Simulation summary

rev-vdW-DF2 gives MoO2Br on Mo(321) (remark: some starts fell apart, so it may be short-lived) a shortest Mo-Mo bond length at the adsorbate/surface interface of 2.49 Å, a minimum adsorbate–surface Br–Mo distance of 2.68 Å, a minimum adsorbate–surface O–Mo distance of 1.99 Å, a Mo-Br bond length of the adsorbed species of 2.64 Å and a d_max(Mo-O) within the adsorbate of 2.07 Å.
rev-vdW-DF2 predicts that Mo(HN(CH3)2)(N(CH3)2)(NH) adsorbed on Mo/N-terminated β-Mo2N(001) has a shortest Mo-Mo bond length at the adsorbate/surface interface of 2.65 Å, a minimum adsorbate–surface N–Mo distance of 2.03 Å, a d_max(Mo-N) within the adsorbate of 2.30 Å and a d_max(C-N) within the adsorbate of 1.48 Å.